Computed values

Task: estimate the ωB97X-D3(BJ) result for an intermediate of the gas-phase ligand exchange Sc(Me-amd)Cp2 + SiH3N(CH3)2 → Sc(N(CH3)2)Cp2 + SiH3N(C(CH3)(NCH3))(CH3) (singlet, with both the old and the new bonds; Me-amd: N,N'-dimethylacetamidinate).
Answer: Si–N distance (bond formed in the reaction) 2.03 Å and Mayer bond order of the Si–N bond formed in the reaction 0.55

Q: What does HSE06 give for Rh on Hf's site in monoclinic HfO2 (space group P21/c) (charge +2, spin 3/2, about C1 symmetry, nucleus: O with 1 Rh at 1.90 Å and 2 Hf at 2.13 Å, 1.9 Å from the atom with the most spin) (remark: a lower, rearranged state exists)?
A: The Fermi contact hyperfine coupling a_iso of ¹⁷O is -4.40 MHz, the ¹⁷O anisotropic hfi parameter (A∥ − a)/2 is -7.82 MHz, the quadrupolar coupling constant χ of oxygen-17 is -6.40 MHz, the asymmetry parameter η is 0.11, the atomic spin population (Voronoi partitioning) is 0.116 electrons and the spin-up minus spin-down s occupation in the atom's PAW sphere is 0.002 electrons.